Calculated properties

Formula, Space group, Case, Theory, Density of states within about 0.4 eV of the Fermi level [states/eV per atom]
Hf5Te4, No. 87, -, DFT (r2SCAN), 0.552
Pd8Si, I4/mmm, -, DFT-PBEsol, 0.988
Nb6WRh, No. 139, "neutral Nb vacancy (V_{Nb}) (8-fold site), 32-atom simulation cell", r2SCAN+SOC, 0.845
CuAl5, No. 187, "neutral Al vacancy (V_{Al}) (site 3 of 3), 24-atom simulation cell", DFT (LDA), 0.413
TaNbN2, P-3m1, "neutral Nb vacancy, 36-atom cell", DFT (r2SCAN), 0.320
NbNi2Al, No. 123, -, SG4, 0.684
Hf4SiN3, No. 194, -, v2-sregTM, 0.365
rock-salt zirconium(III) nitride, No. 225, "Ta atom occupying a Zr lattice site (Ta_{Zr}), 1/27 substitution", DFT-PBEsol, 0.320
Sc3Ir2Cu, No. 65, -, DFT (r2SCAN), 0.484
BaFeCoP2, I-4m2, -, DFT (LDA), 0.596
MgTi2Nb, No. 123, "Hf atom occupying a Ti lattice site (Hf_{Ti}), 1/16 substitution", OFR2, 1.291
ScSbSeTe2, No. 12, "neutral Se vacancy (V_{Se}) (next to 6 Sc), 30-atom simulation cell", HSE06+D3(BJ), 0.160